Computed values

We ran one-shot HSE06 on r²SCAN+rVV10 orbitals and geometries on a free-standing (110) film of 6 cation layers cut from rutile (P42/mnm) TiO2 (2×1 cell, bare, doped with 1 Y for Ti and 1 interstitial H per 38 Å² cell, dopants in the outermost cation layer) (remark: not checked against measurements) and found that its solution energy (taking up bixbyite Y2O3 and H2O and giving off rutile TiO2) is 0.268 eV per Y.